monoclinic Ge11 Sn3 [Cm, #8] | DFT (PBEsol) | energy of formation 0.0 eV/atom
AgCuH2O2 [P-4m2] | DFT-LDA (remark: doubtful: it includes the strain energy of another functional's geometry) | energy of formation -0.5 eV/atom
hexagonal tungsten phosphide (WP) [P63/mmc, #194] | DFT (PBEsol) | energy of formation 0.3 eV/atom
W3CrFe8 [P3m1] | SevenNet-0 (machine-learned potential) | energy of formation -0.1 eV/atom
monoclinic Ge2 Se3 Sn1 [Cm, #8] | PET-OMAD-S (machine-learned potential) | energy of formation -0.3 eV/atom
HfZrSe4 [P21/c] | PET-OMAD-S (machine-learned potential) | energy of formation -1.2 eV/atom
TaNbW2Se8 [Cmmm] | DFT-LDA | energy of formation -0.4 eV/atom
cubic Ag2 Li1 Sn1 [Pm-3m, #221] | PBE+D3 (remark: doubtful: it includes the strain energy of another functional's geometry) | energy of formation -0.2 eV/atom
Co2CuAl2 [I4/mmm] | DFT (PBEsol) | energy of formation -0.3 eV/atom
monoclinic Al2 Ga1 N2 P1 [P21, #4] | DFT (PBE) | energy of formation -0.8 eV/atom
monoclinic Al1 N4 Sc2 Y1 [Cm, #8] | DFT (PBE) (remark: doubtful: it includes the strain energy of another functional's geometry) | energy of formation -1.6 eV/atom
Sc3NiO6 [Cmc21] | PBE+U | energy of formation -3.1 eV/atom
rhombohedral antimony(III) sulfide (Sb2S3) [R-3m, #166] | vdW-DF-cx | energy of formation -0.4 eV/atom; vs expt.: Sb2S3 (amorphous, orange): formation enthalpy -147.3 kJ/mol, or -0.3053 eV/atom (298 K)
trigonal Al2 As2 In1 P1 [P3m1, #156] | DFT (PBE) (remark: doubtful: it includes the strain energy of another functional's geometry) | energy of formation -0.4 eV/atom
Cs2Pb2Cl3Br3 [Pmmm] | DFT (PBEsol) | energy of formation -1.5 eV/atom
PtNi2 [Immm] | DFT (PBE) | energy of formation -0.1 eV/atom